Calculated properties

When VO2 (P42/mnm) is measured, a = 4.556, c = 2.86 Å (cell with a = b) and the density is 4.65 g/cm³ (tetragonal, theoretical density). Within DFT-PBEsol, VO$_{2}$(R) is found to have a unit cell dimension a of 4.554 Å, a lattice constant c of 2.816 Å, a calculated density of 4.717 g/cm3, a mean nearest-neighbour distance of 1.913 Å and a shortest interatomic distance of 1.913 Å.
Within DFT (LDA), VSn$_{2}$MoO$_{8}$ in #44 is found to have a cell volume per atom of 11.3 Å³ per atom.
The (100) surface of InGa$_{2}$As$_{3}$ in #44 (8.1 Å film) was studied in SevenNet-0 (machine-learned potential), where its specific surface energy equals 0.46 J/m².
Within DFT-PBEsol, the $\mathrm{Mn_{Fe}}^{×}$ defect in MnFeNi in #156 (27-atom cell) (remark: doubtful) is found to have a net spin magnetisation per cell of 0.323 μ_B.
Within SevenNet-0+D3(BJ) (machine-learned potential), LaGd$_{3}$Pt$_{4}$Bi$_{4}$ in #215 is found to have a bulk modulus of 90 GPa.
The (11-20) surface of CuPt-ordered GaAlAs$_{2}$ in #160 (14.0 Å film) was studied in DFT-r2SCAN, where its ionization potential equals 5.39 eV.
Within PET-OMAD-S (machine-learned potential), In$_{4}$AsP$_{3}$ in #215 is found to have a cell volume per atom of 26.1 Å³ per atom.
Within DFT-r2SCAN, a thin (001)-oriented layer of W$_{2}$Mo (about 14 Å thick) is found to have an E$_{vac}$ − E$_{F}$ of 4.09 eV.